Calculated properties

CdAlSbSe (R3m) / r²SCAN+rVV10 / density 4.93 g/cm³ / energy above competing phases -15 meV/atom / cohesive energy 3.16 eV/atom